| formula | case | theory | remark | Hirshfeld-partitioned spin magnetization on Na [μ_B] | total magnetic moment [μ_B] |
|---|---|---|---|---|---|
| Na on free-standing graphene with an O_4 divacancy (O substituting rim carbons) | where it lands | r2SCAN+rVV10 | the spin state depends on the k-mesh | 0.00 | 0 |
| one Na atom on free-standing monolayer 1H-MoS2 with O in place of both S atoms of one column | where it lands | r2SCAN+rVV10 | the spin state depends on the k-mesh | 0.00 | 1 |